Q: What does r2SCAN give for an O vacancy with added H and F near the interface of amorphous SiO2 on amorphous InGaZnO4 (model 2) (1.2 Å into the amorphous InGaZnO4 from interface 1) (remark: one site in one model; the defect moves or rebonds away from this site; a nearby site is lower; a lower structure may be missing; not checked against measurements)?
A: The passivation reaction energy (negative if exothermic) exchanging atoms with H<sub>2</sub> molecules and F<sub>2</sub> molecules, Fermi level at mid-gap of amorphous InGaZnO<sub>4</sub> is -4.87 eV and the passivation reaction energy (negative if exothermic) from HF (Fermi level at mid-gap of amorphous InGaZnO4) is -2.05 eV.